Calculated properties

r2SCAN meta-GGA run on Pt3Cd2 (P-3m1) finished: density of states N(E) averaged over approximately EF ± 0.2 eV = 0.540 states/eV per atom, direction-averaged Drude plasma frequency = 6.351 eV, unscreened plasma energy in the basal plane = 6.762 eV, intraband plasma energy for polarisation parallel to the c axis = 5.435 eV, direction-averaged ρλ = 8.953 10⁻¹⁶ Ω m², bulk resistivity × MFP, basal plane = 7.351 10⁻¹⁶ Ω m²
r2SCAN+rVV10 run on PdNi3Si4 (Amm2), +2% biaxial strain in the (100) plane finished: density of states N(E) averaged over approximately EF ± 0.2 eV = 0.270 states/eV per atom, elastic strain energy = 5.641 meV atom⁻¹, average in-plane stress (tensile positive) = 3.486 GPa
DFT (PBEsol) run on La2RhTe (R-3m) finished: density of states N(E) averaged over approximately EF ± 0.2 eV = 0.627 states/eV per atom, average Fermi velocity = 4.304 10⁵ m/s, Voigt–Reuss–Hill shear modulus = 27.22 GPa, polycrystalline Young's modulus (Hill) = 71.82 GPa, elastic stiffness c11 = 100.6 GPa, elastic stiffness c12 = 43.43 GPa
r2SCAN+SOC run on MoPt2Ta (Cmmm) finished: density of states N(E) averaged over approximately EF ± 0.2 eV = 0.672 states/eV per atom, average Fermi velocity = 3.887 10⁵ m/s